First-principles data

GaIn₂N₃ (No. 8), ε_biax = -1.5% in the (010) plane, all other strains zero by DFT (PBEsol) → average distance from each atom to its closest neighbor 2.011 Å, shortest In–X distance (X in the first shell) 2.097 Å, maximum first-shell In–neighbour separation r_max 2.166 Å
Sr2PbTiO6 (I4/m) by MACE-MPA-0+D3(BJ) (machine-learned potential) → formation energy -2.6 eV per atom
NbFeS₄ (No. 187), spin-restricted by r²SCAN+rVV10 (remark: doubtful: it includes the strain energy of another functional's geometry) → energy difference E − E(FM start) 393.9 meV per Fe atom
Mg₃Se₂S (No. 36) by PET-OMat-S (machine-learned potential) → average volume per atom 26 A^3/atom